Simulation summary

Sc5GeSeS4 (C2/m), +2.4% biaxial strain in the (010) plane by GGA-PBEsol => density of states within about 0.4 eV of the Fermi level 0.228 states/eV per atom, energy relative to the unstrained cell 12.84 meV/atom, mean in-plane stress, positive in tension 4.125 GPa
Ag2ZnSnSTe3 (Cm), -1% biaxial strain in the (001) plane by PET-MAD-S 1.6+D3(BJ) (machine-learned potential) => energy relative to the unstrained cell 0.840 meV/atom, mean in-plane stress, positive in tension -0.477 GPa
tetragonal ordered AlZrTe0.5Se0.5 (P4mm, #99) by LDA => computed band gap 0.00 eV
monoclinic ordered NbMo0.5W0.5Se4 (Pm, #6), (001)-plane biaxial strain: +2%, cell clamped out of plane by r2SCAN+D3(BJ) => energy relative to the unstrained cell 11.20 meV/atom, mean in-plane stress, positive in tension 4.170 GPa
orthorhombic MoRu5 (Cmmm, #65) by SOGGA (remark: doubtful: it includes the strain energy of another functional's geometry) => formation energy 0.07 eV per atom
tetragonal Co3Pt2Pd2Ni (P-4m2, #115) by MACE-MPA-0 (machine-learned potential) (remark: without LO-TO splitting) => highest zone-center phonon 216 cm⁻¹
cubic SrNbSe3 (Pm-3m, #221) by HSE => computed band gap 0.00 eV
tetragonal ordered MnGa0.2Al0.8 (P4/mmm, #123) by r²SCAN => volume 13.9 Å³ per atom
TaW4MoN6 (P-6m2) by GGA-PBEsol => formation energy -0.51 eV per atom
cubic Li3Ge (Fm-3m, #225) by r²SCAN => density of states within about 0.2 eV of the Fermi level 0.324 states/eV per atom, mean Fermi velocity 7.757 10⁵ m/s
C17Fe5PdO16 (P-1) by rVV10 => bulk modulus 12 GPa
hexagonal V2GaSi (P6_3/mmc, #194) by r2SCAN+SOC => volume 15.0 Å³ per atom